{"compound": "CaAg2Si2", "space_group": "I4/mmm", "method": "hybrid DFT (HSE06)", "density of states within about 0.4 eV of the Fermi level [states/eV per atom]": 0.246}
{"compound": "NbZrHf₂S₈", "space_group": "Pm", "system": "V_S× center (site 5 of 8), simulation box of 24 atoms", "method": "r2SCAN+D3(BJ)", "density of states within about 0.4 eV of the Fermi level [states/eV per atom]": 0.446}
{"compound": "TaHfSe₃Te", "space_group": "P3m1", "system": "Ta_Hf× center, simulation box of 24 atoms", "method": "BEEF-vdW", "density of states within about 0.4 eV of the Fermi level [states/eV per atom]": 0.450}
{"compound": "D022 Al₃Ta", "space_group": "I4/mmm", "system": "Hg_Al center (site 1 of 2), 1 out of 27", "method": "hybrid DFT (HSE06)", "density of states within about 0.4 eV of the Fermi level [states/eV per atom]": 0.158}
{"compound": "Cu₃Si₂", "space_group": "R3̄m", "system": "V_Si× center, simulation box of 35 atoms", "method": "DFT-PBEsol", "density of states within about 0.4 eV of the Fermi level [states/eV per atom]": 0.310}
{"compound": "Si₄C₃Ge", "space_group": "Pmm2", "system": "P_C center (site 2 of 2), 1 out of 12", "method": "DFT (LDA)", "density of states within about 0.4 eV of the Fermi level [states/eV per atom]": 0.151}
{"compound": "MoSi₇C₈", "space_group": "P3m1", "system": "Ge_Si center (site 3 of 7), Ge doping level: 4.76%", "method": "revTPSS", "remark": "doubtful: the cells may differ in a second way, such as a distortion that only some of them made, so their differences needn't come from the stated change", "density of states within about 0.4 eV of the Fermi level [states/eV per atom]": 0.119}
{"compound": "PdPt₇Ge₃Si₅", "space_group": "Pm", "method": "vdW-DF3-opt1", "density of states within about 0.4 eV of the Fermi level [states/eV per atom]": 0.271}
{"compound": "Zr₂SiAsTe₂", "space_group": "P4̄m2", "method": "BEEF-vdW", "density of states within about 0.4 eV of the Fermi level [states/eV per atom]": 0.288}
{"compound": "La3PbC", "space_group": "Pm-3m", "method": "DFT (r2SCAN)", "density of states within about 0.4 eV of the Fermi level [states/eV per atom]": 0.533}
{"compound": "Al₉Ir₂Ca", "space_group": "P6/mmm", "system": "Cu_Ir center, Cu doping level: 25%", "method": "optB86b-vdW", "density of states within about 0.4 eV of the Fermi level [states/eV per atom]": 0.263}
{"compound": "Rh₆WMg", "space_group": "P4/mmm", "system": "Cᵢ× center, simulation box of 32 atoms", "method": "DFT (r2SCAN)", "density of states within about 0.4 eV of the Fermi level [states/eV per atom]": 0.676}